hexagonal Nb$_{3}$O$_{6}$Sr (P6$_{3}$/mcm) was studied in r²SCAN, where its calculated band gap E$_{g}$ equals 0.00 eV.
Within r²SCAN, monoclinic AlCuN$_{4}$SiZr (Pc) is found to have a magnetic moment per atom of 0.00 μ_B/atom.
The (111) facet of orthorhombic hafnium monosilicide (HfSi) (Cmcm) was studied in RPBE, where its non-dissociative NH$_{3}$ adsorption energy with the RPBE functional equals -0.73 eV.
Within r²SCAN, the (001) facet of tetragonal CsRu$_{2}$Si$_{2}$ (I4/mmm) (differently terminated) is found to have a surface energy per unit area of 0.53 J/m².